Computed values

At the DFT (r2SCAN) level, Vac$_\text{Ta}$-mediated Sn$_\text{Ta}$ diffusion in WC-type TaN shows an E$_{m}$ (along [0 0 1] and possibly other directions) of 4.23 eV and an upper limit of the migration energy for three-dimensional diffusion of 4.23 eV.

At the RPA+ on HSE06's orbitals level, cesium vacancy (Vac$_\text{Cs}$) diffusion in CsCl-type CsCl (singly negative) (remark: not checked against measurements) shows a single-hop diffusion barrier at the shortest hop distance of 4.14 Å of 0.39 eV.

At the DFT (r2SCAN) level, interstitial vanadium diffusion in monoclinic ZrO$_{2}$ (net charge +5) (remark: this method missed its lab check) shows an activation energy for migration along [1 0 1] of 2.22 eV.

According to RPA+ on r²SCAN's orbitals, Pd$_\text{i}$ migration in GaP (net charge 0) has a three-dimensional diffusion barrier of 0.38 eV.

At the RPA+ on HSE06's orbitals level, Al$_\text{i}$ migration in bixbyite In$_{2}$O$_{3}$ (triply positive) (remark: this method missed its lab check) shows a three-dimensional diffusion barrier of 1.63 eV.

According to hybrid DFT (HSE06), Ge migration by the interstitial mechanism in ZnSe in F-43m (zinc-blende, charge 0) has a three-dimensional migration energy of 0.55 eV.

According to hybrid DFT (HSE06), Ni migration by the interstitial mechanism in SiGe (ordered zinc-blende, charge 0) has a three-dimensional diffusion barrier of 0.39 eV.

At the hybrid DFT (HSE06) level, Cr$_\text{i}$ migration in 4H-SiC (singly positive, unpaired electrons: 1) (remark: If the spin changes on the way, to 3 unpaired electrons, the barrier in r2SCAN could be as low as 3.01 eV; If the spin changes on the way, to 3 unpaired electrons, the barrier in HSE06 could be as low as 3.01 eV; If the spin changes on the way, to 5 unpaired electrons, the barrier in r2SCAN in the smaller cell could be as low as 3.12 eV) shows an E$_{mig}$ within the (0 0 1) plane of 3.40 eV.